compound & method & remark & forward barrier height from the neighbouring reactant-side minimum to the transition state [eV] & reverse barrier from the local minimum just after the transition state [eV] \\
\hline
CH$_{2}$NC* + O* → CHNC* + OH* step on the (0001) surface of Ru & non-spin-polarized r2SCAN+rVV10//rev-vdW-DF2 & the same calculation in rev-vdW-DF2 missed its lab check; these minima needn't be the lowest & 1.156 & 1.117 \\